First-principles data

DFT-LDA gives tetragonal In4PAsSb2 in #82 (-0.75% (001) biaxial strain) a strain along the (001) plane normal of 0.880 %.